bare tetragonal SrTiO3(001), TiO2-ended, etch step *OH + *OH → *O + H2O(g) (H2O forming from OH and a neighbouring OH; once the site has reacted with 2 HF), 1.21 nm² cell by ωB97M-V//r2SCAN+rVV10 (remark: not checked against measurements; the initial surface may have a lower form) => energy change of reaction through to fully separated products 1.38 eV, reaction energy with the adsorbed products as the final state 0.85 eV
low-density amorphous structure of InGaZnO<sub>4</sub> at 5.53 grams per cubic centimetre, 96 O atoms, defect-free quenched configuration #4 by r²SCAN (remark: not checked against measurements; a learned potential made the glass) => average initial-state chemical shift in O 1s binding energy for the 10 atoms coordinated to 2 Ga and 1 Zn, with respect to the mean over all oxygen atoms 0.16 eV, average initial-state chemical shift in O 1s binding energy for the 4 atoms coordinated to 1 Ga and 2 Zn, with respect to the mean over all oxygen atoms -0.49 eV, average initial-state chemical shift in O 1s binding energy for the 10 atoms coordinated to 2 In and 1 Ga, with respect to the mean over all oxygen atoms -0.08 eV, mean O 1s core-level binding-energy shift for the 7 sites with 2 In, 1 Ga and 1 Zn nearest neighbors (initial state, relative to the mean of all O sites) 0.32 eV, average initial-state chemical shift in O 1s binding energy for the 4 atoms coordinated to 2 In and 1 Zn, with respect to the mean over all oxygen atoms -0.40 eV, average initial-state chemical shift in O 1s binding energy for the 4 atoms coordinated to 2 In and 2 Zn, with respect to the mean over all oxygen atoms 0.04 eV
ferroelectric orthorhombic zirconia, Ni in an interstitial position by DD-RSH-CAM (remark: a further charge may be stable; a lower state may be missing; this method missed its lab check) => maximum stable charge state 4 e, lowest stable charge state -2 e
5-layer stack of MoS2 in AbA CaC BcB CaC AcA stacking, stacking listed bottom to top, anions in uppercase by optB86b-vdW (remark: not checked against measurements) => Δz between the facing atomic planes of layers 1 and 2 (bottom layer = 1) 3.035 angstrom, Δz between the facing atomic planes of layers 2 and 3 (bottom layer = 1) 3.035 angstrom, Δz between the facing atomic planes of layers 3 and 4 (bottom layer = 1) 3.035 angstrom, Δz between the facing atomic planes of layers 4 and 5 (bottom layer = 1) 3.059 angstrom